Simulation summary

We ran DFT-r2SCAN on a Cr atom occupying an Al lattice site in InAl3As4 (space group P-43m, No. 215) (alloy with an ordered atomic arrangement) and found that its d_min(Cr–As), q = -2 is 2.52 Å and its off-centre displacement of the Cr atom at charge -2 is 0.01 Å.

We ran DFT-r2SCAN on an O atom (bonded to 3 Ga; 3.82 Å from the defect) at an O vacancy (charge +2; the missing O was bonded to 3 Ga; nearest metals Ga at 2.4 Å, Ga at 2.7 Å, Ga at 2.8 Å, Ga at 3.0 Å and Ga at 3.0 Å) in Ga2O3 in the amorphous state (remark: not checked against measurements; a learned potential made the glass; without the cell's charged background, about 0.2 eV higher per unit of positive charge; with the core hole its sign may differ) and found that its initial-state O 1s core-level binding energy shift relative to the O average in the defect-free film is 0.89 eV and its defect-induced initial-state shift in the O 1s binding energy of the same atom is 0.13 eV.